[a mean-field microkinetic model on optB88-vdW//rev-vdW-DF2 (worse than guessing on published processes)] thermal ALD of Ir on Ir(211) from IrCp(CO)2, then NH3, doses: 10 Pa for 2 s then 100 Pa for 10 s, with 5 s purges (remark: this model missed its lab check; every site acts as a step edge in the model; the precursor already loosens a ligand as it lands; the model has no sink for the precursor's carbon, so any that stays limits growth): lowest temperature of the ALD window (scanned from 50 to 400 °C) = 300 °C
[a mean-field microkinetic model on r²SCAN+rVV10//rev-vdW-DF2 (worse than guessing on published processes)] rhodium deposition on Rh(111) by thermal ALD cycles of an (EtCp)Rh(CO)2 dose, exposure to O₃ and a final H₂ step, doses: 10 Pa for 2 s then 100 Pa for 10 s then 100 Pa for 10 s, with 5 s purges (remark: this model missed its lab check; depends on steps whose barriers are unknown; the model has no sink for the precursor's carbon, so any that stays limits growth; the slab's lower magnetic state isn't used): lowest temperature of the ALD window (scanned from 50 to 400 °C) = 125 °C
[a mean-field microkinetic model on r²SCAN+rVV10//rev-vdW-DF2 (worse than guessing on published processes)] thermally activated atomic layer deposition of NiSi on (111)-oriented, Ni/Si-terminated NiSi via alternating pulses of Ni(tmeda)Cl₂ (first) and SiH₄ (second), doses: 10 Pa for 2 s then 100 Pa for 10 s, with 5 s purges, tmeda: tetramethylethylenediamine (remark: this model missed its lab check; growth from the precursor alone may be false; the model has no sink for the precursor's carbon, so any that stays limits growth; some by-products' volatility is assumed; the precursor may be bound too weakly, as this method favours another spin; a dose's limit may be the assumed depth at some temperatures): lowest temperature of the ALD window (scanned from 50 to 400 °C) = 250 °C
[a mean-field microkinetic model on rev-vdW-DF2 (worse than guessing on published processes)] thermal ALD of Mo on Mo(110) using MoF₅ and B₂H₆, doses: 10 Pa for 2 s then 100 Pa for 10 s, with 5 s purges (remark: this model missed its lab check; the film may be impure; by-products leave only because the model's crowding weakens their binding; near this end, a gap in growth may be false, as a full layer can jam in the model): lowest temperature of the ALD window (scanned from 50 to 400 °C) = 250 °C
[a mean-field microkinetic model on rev-vdW-DF2 (worse than guessing on published processes)] thermal atomic layer deposition of TaSi₂ from TaI₅, followed by SiH₄ and then H₂, on the Si-terminated TaSi₂(10-12) surface, doses: 10 Pa for 2 s then 100 Pa for 10 s then 100 Pa for 10 s, with 5 s purges (remark: this model missed its lab check; growth from the precursor alone may be false; some by-products' volatility is assumed; saturation is unsure, as dense layers rebuild the surface; the precursor may go on decomposing, so the real window may end far lower; by-products leave only because the model's crowding weakens their binding; a dose's limit may be the assumed depth at some temperatures): lowest temperature of the ALD window (scanned from 50 to 400 °C) = 250 °C, highest temperature of the ALD window (scanned from 50 to 400 °C) = 250 °C
[a mean-field microkinetic model on rev-vdW-DF2 (worse than guessing on published processes)] thermal ALD of IrAl on Al/Ir-terminated IrAl(110) from Ir(C2H4)2Cp, then AlCl3, then H2, doses: 10 Pa for 2 s then 100 Pa for 10 s then 100 Pa for 10 s, with 5 s purges (remark: this model missed its lab check; the model has no sink for the precursor's carbon, so any that stays limits growth; rests on which adsorbates are assumed to crowd each other; the precursor may go on decomposing, so the real window may end far lower; the film may be impure): lowest temperature of the ALD window (scanned from 50 to 400 °C) = 275 °C
[a mean-field microkinetic model on optB88-vdW//rev-vdW-DF2 (worse than guessing on published processes)] thermal ALD of Ru on Ru(0001) from Ru(EtCp)(dmpd), then O2, then NH3, doses: 10 Pa for 2 s then 100 Pa for 10 s then 100 Pa for 10 s, with 5 s purges, dmpd: 2,4-dimethylpentadienyl (remark: this model missed its lab check; the model has no sink for the precursor's carbon, so any that stays limits growth): lowest temperature of the ALD window (scanned from 50 to 400 °C) = 325 °C
[a mean-field microkinetic model on optB88-vdW//rev-vdW-DF2 (worse than guessing on published processes)] thermal CoSi₂ ALD on Si-terminated CoSi₂(111) with the amidinate precursor Co(Me-amd)2 pulsed before the co-reactant SiH₃N(CH₃)₂, doses: 10 Pa for 2 s then 100 Pa for 10 s, with 5 s purges, Me-amd: N,N'-dimethylacetamidinate (remark: this model missed its lab check; growth from the precursor alone may be false; the precursor already loosens a ligand as it lands; the model has no sink for the precursor's carbon, so any that stays limits growth; a dose's limit may be the assumed depth at some temperatures): lowest temperature of the ALD window (scanned from 50 to 400 °C) = 300 °C